DFT results

Ag2FeS4Sn (space group I-4, no. 82); r2SCAN meta-GGA; average sound velocity vm 2.06 km s⁻¹; maximum sound velocity over all directions 4.41 km s⁻¹; lowest elastic wave velocity along any direction 1.39 km s⁻¹; longitudinal acoustic impedance of the polycrystalline aggregate 19.6 MRayl; amorphous limit of the lattice thermal conductivity at 300 K from the Cahill model 0.51 W/(m·K)
Pt2Sc3 (space group I4/mmm, no. 139); r2SCAN+rVV10; max. atomic moment 0.38 μB; saturation magnetization 0.18 T; magnitude of the spin polarisation of the Fermi-level density of states 20 %; min(E_non-FM) − EFM 17 meV per magnetic atom